* Cu<sub>2</sub>Ge<sub>2</sub>U (space group I4/mmm): DFT-r2SCAN near-Fermi-level density of states (DOS, window half-width ≈ 0.2 eV) 0.463 states/eV per atom, spin polarisation near the Fermi level 57.21 %, largest atomic spin magnetic moment 2.502 μB; vs experiment: ordered moment = 1.6 μB (ThCr2Si2 type, for U)
* AgAu<sub>2</sub>Mg<sub>2</sub> (space group P4/mbm), (100) slab, 11.2 Å thick film: DFT-HSE06 near-Fermi-level density of states (DOS, window half-width ≈ 0.2 eV) 0.328 states/eV per atom
* IrPt3 (space group P4/nmm), (100) surface, 5.5 Å film: DFT-HSE06 (remark: doubtful) near-Fermi-level density of states (DOS, window half-width ≈ 0.2 eV) 0.942 states/eV per atom
* BaRh<sub>2</sub>Zn<sub>2</sub> (space group I4/mmm), (100) slab, 6.7 Å thick film: DFT-HSE06 near-Fermi-level density of states (DOS, window half-width ≈ 0.2 eV) 0.343 states/eV per atom
* BaRh<sub>2</sub>Zn (space group R-3m), (11-20) slab, 11.1 Å thick film: HISS+SOC near-Fermi-level density of states (DOS, window half-width ≈ 0.2 eV) 0.252 states/eV per atom
* RuNi4 (space group Immm): DFT-r2SCAN near-Fermi-level density of states (DOS, window half-width ≈ 0.2 eV) 1.429 states/eV per atom
* AgBaGaGe<sub>2</sub> (space group I-4m2), (100) slab, 9.2 Å thick film: optB86b-vdW near-Fermi-level density of states (DOS, window half-width ≈ 0.2 eV) 0.425 states/eV per atom
* CaNiSi<sub>2</sub> (space group P6<sub>3</sub>/mmc), (11-20) slab, 9.6 Å thick film: rMS-RPBEl near-Fermi-level density of states (DOS, window half-width ≈ 0.2 eV) 0.406 states/eV per atom
* WNi2Cu (space group P4/mmm): DFT-PBEsol near-Fermi-level density of states (DOS, window half-width ≈ 0.2 eV) 0.539 states/eV per atom, ⟨v<sub>F</sub>⟩ 4.445 10⁵ m/s, shear modulus (VRH average) 94.42 GPa, E<sub>Hill</sub> 249.1 GPa, elastic constant C<sub>11</sub> 388.8 GPa, elastic constant C<sub>12</sub> 136.3 GPa
* MgAg3Ga3 (space group R-3m), (11-20) surface, 8.3 Å film: DFT-PBEsol (remark: doubtful) near-Fermi-level density of states (DOS, window half-width ≈ 0.2 eV) 0.311 states/eV per atom
* Al<sub>4</sub>Ge<sub>2</sub>La<sub>2</sub>Ni (space group I4/mmm), (101) slab, 16.6 Å thick film: DFT-r2SCAN near-Fermi-level density of states (DOS, window half-width ≈ 0.2 eV) 0.416 states/eV per atom
* RuSi<sub>3</sub>Th (space group I4mm), (100) slab, 8.4 Å thick film: DFT-HSE06 near-Fermi-level density of states (DOS, window half-width ≈ 0.2 eV) 0.404 states/eV per atom